We ran r²SCAN+rVV10 on a polar o-phase (Pca21) Hf0.5Zr0.5O2 (010) film with 6 layers of metal ions and vacuum on both sides (polar axis c, Hf and Zr in alternate planes, 2×1 cell, bare, doped with 2 N for O and 1 O vacancy per 53 Å² cell, dopants in the second cation layer) (remark: this method missed its lab check; the doped film is only metastable with the dopants in the middle; includes a rearrangement of a face with the dopants in the middle) and found that its segregation energy E_seg relative to the slab center (negative = favorable) is -0.142 eV per N. When a free-standing (010) film of 6 cation layers cut from polar orthorhombic (Pca21) ZrO2 (polar axis c, 2×1 cell, bare, doped with 2 N for O and 1 O vacancy per 54 Å² cell, dopants in the second cation layer) is calculated with r²SCAN on r²SCAN+rVV10 geometries (remark: the same calculation in r2SCAN+rVV10 missed its lab check; the doped film is only metastable; includes a rearrangement of a face with the dopants in the middle), the segregation energy E_seg relative to the slab center (negative = favorable) is -0.076 eV per N.